Ta2WMoSe8 (P1, triclinic), neutral Mo antisite on the Se site (site 7 of 8), 24-atom simulation cell by r2SCAN+rVV10 → average DOS within approximately ±0.4 eV of the Fermi level 0.322 states/eV per atom
WCrCo2 (P4/mmm), Ta substituting for W, 1 in 8 by DFT-HSE06 → average DOS within approximately ±0.4 eV of the Fermi level 0.438 states/eV per atom
Sr2MgZn (R3m, rhombohedral) by DFT-HSE06 → average DOS within approximately ±0.4 eV of the Fermi level 0.791 states/eV per atom
Zr5C3N2 (R-3m), neutral N vacancy, 40-atom cell by r2SCAN+SOC → average DOS within approximately ±0.4 eV of the Fermi level 0.212 states/eV per atom
V4CrFe3 (P4/mmm, tetragonal), neutral Cr vacancy, 32-atom simulation cell by DFT-r2SCAN (remark: doubtful) → average DOS within approximately ±0.4 eV of the Fermi level 0.765 states/eV per atom, spin polarization P close to the Fermi level 1.87 %, net spin magnetic moment per cell 5.103 μ_B, maximum local spin moment 2.593 μ_B
Sc5O2 (C2/c) by DFT (LDA) → average DOS within approximately ±0.4 eV of the Fermi level 1.094 states/eV per atom
CaRhGe3 (I4mm, tetragonal), Zr incorporated on the Ca sublattice, site fraction 1/5 by revTPSS → average DOS within approximately ±0.4 eV of the Fermi level 0.321 states/eV per atom
Hf3GeCN (P-3m1), Si substituting for Ge, 1 in 6 by DFT-PBEsol → average DOS within approximately ±0.4 eV of the Fermi level 0.295 states/eV per atom
Sr5Pd2In (Fmmm), La substituting for Sr (3-fold site), 1 in 20 by DFT-HSE06 → average DOS within approximately ±0.4 eV of the Fermi level 0.456 states/eV per atom
V3Te2Se4 (Cm, monoclinic) by rMS-RPBEl → average DOS within approximately ±0.4 eV of the Fermi level 0.551 states/eV per atom
NiAuIn4 (P4/mmm, tetragonal), neutral Ni vacancy, 24-atom simulation cell by DFT-PBEsol → average DOS within approximately ±0.4 eV of the Fermi level 0.411 states/eV per atom
LaPdGaN (P4/nmm, tetragonal), neutral N vacancy, 32-atom simulation cell by DFT-r2SCAN → average DOS within approximately ±0.4 eV of the Fermi level 0.372 states/eV per atom
B11 TiAu (P4/nmm, tetragonal) by DFT-PBEsol → average DOS within approximately ±0.4 eV of the Fermi level 0.589 states/eV per atom
ZrFe4P2 (P42/mnm), neutral Fe vacancy, 28-atom cell by DFT-PBEsol → average DOS within approximately ±0.4 eV of the Fermi level 1.014 states/eV per atom, spin polarization P close to the Fermi level -6.96 %, net spin magnetic moment per cell 10.19 μ_B, maximum local spin moment 1.455 μ_B
Hf3S5Te (P3m1), Bi substituting for Te, 1 in 4 by r2SCAN+SOC (remark: doubtful) → average DOS within approximately ±0.4 eV of the Fermi level 0.219 states/eV per atom
Mn2Ni5Ge (Pbam, orthorhombic), Zn incorporated on the Ni sublattice (site 3 of 3), site fraction 1/20 by DFT-r2SCAN → average DOS within approximately ±0.4 eV of the Fermi level 0.416 states/eV per atom, spin polarization P close to the Fermi level -16.21 %, net spin magnetic moment per cell 41.23 μ_B, maximum local spin moment 3.779 μ_B
YAuBi2 (C2/m), Pt substituting for Au, 1 in 8 by DFT-r2SCAN → average DOS within approximately ±0.4 eV of the Fermi level 0.417 states/eV per atom
Hf2S (P63/mmc), Pd substituting for Hf, 6.25% Pd by DFT-PBEsol → average DOS within approximately ±0.4 eV of the Fermi level 0.514 states/eV per atom
La3InO3 (C2/m, monoclinic) by DFT-PBEsol (remark: doubtful: it relaxed to a cell whose proportions differ from the given one's by over 8%) → average DOS within approximately ±0.4 eV of the Fermi level 0.319 states/eV per atom
TaSiTe (P4/nmm, tetragonal), Br incorporated on the Te sublattice, site fraction 1/8 by DFT-HSE06 → average DOS within approximately ±0.4 eV of the Fermi level 0.383 states/eV per atom
Zr2TiNb3N6 (P3m1, trigonal) by r2SCAN+rVV10 → average DOS within approximately ±0.4 eV of the Fermi level 0.340 states/eV per atom
V2Mo7 (P-3m1, trigonal), neutral Mo antisite on the vanadium site, 36-atom simulation cell by DFT-r2SCAN → average DOS within approximately ±0.4 eV of the Fermi level 0.532 states/eV per atom
TiFeNiAl (F-43m, cubic), neutral Ni vacancy, 32-atom simulation cell by DFT-PBEsol → average DOS within approximately ±0.4 eV of the Fermi level 0.621 states/eV per atom, spin polarization P close to the Fermi level 3.90 %, net spin magnetic moment per cell 1.175 μ_B
Ti2GaN MAX phase, Ge incorporated on the Ga sublattice, site fraction 1/8 by DFT-r2SCAN → average DOS within approximately ±0.4 eV of the Fermi level 0.419 states/eV per atom
VNi14Ge (P4/mmm, tetragonal) by r2SCAN+rVV10 (remark: doubtful) → average DOS within approximately ±0.4 eV of the Fermi level 0.994 states/eV per atom, spin polarization P close to the Fermi level -62.55 %, maximum local spin moment 0.921 μ_B
MgPtIn4 (I4/mcm, tetragonal) by WC → average DOS within approximately ±0.4 eV of the Fermi level 0.380 states/eV per atom
TaNb15 (Cmmm, orthorhombic) by DFT-PBEsol → average DOS within approximately ±0.4 eV of the Fermi level 1.395 states/eV per atom
Sr3Pd7In2 (C2/m, monoclinic) by DFT-PBEsol → average DOS within approximately ±0.4 eV of the Fermi level 0.430 states/eV per atom
BaPd6Si4 (P-6m2, hexagonal), neutral Si antisite on the Pd site (11-fold site), 33-atom simulation cell by DFT-r2SCAN → average DOS within approximately ±0.4 eV of the Fermi level 0.393 states/eV per atom
Mg2RhSi (P6_3/mmc, hexagonal), neutral Mg vacancy, 32-atom simulation cell by DFT-PBEsol (remark: doubtful) → average DOS within approximately ±0.4 eV of the Fermi level 0.346 states/eV per atom
La2Ag3CuAl4 (C222), Sr substituting for La, 1 in 6 by DFT-r2SCAN → average DOS within approximately ±0.4 eV of the Fermi level 0.539 states/eV per atom
TiSn2TaSe5S3 (Pm, monoclinic) by SOGGA → average DOS within approximately ±0.4 eV of the Fermi level 0.277 states/eV per atom